Simulation summary

HSE run on Sc2Pt10SbAs (I4/mmm) (remark: doubtful: it includes the strain energy of another functional's geometry) finished: energy relative to the composition-weighted average of ScPt5Sb and ScPt5As in their P4/mmm forms = 13.72 meV per atom